compound & symmetry & functional & result & lab value \\
\hline
Cd1 Pb1 Se1 Te1 & Amm2 & SevenNet-l3i5 (machine-learned potential) & lowest optical phonon at the zone centre (negative if imaginary) -81.78 cm⁻¹ & - \\
c-zirconium(IV) oxide & - & DFT-PBEsol & energy of formation -3.52 eV/atom & ZrO2 (monoclinic, P21/c): formation enthalpy = -261.5 kcal/mol (298 K) \\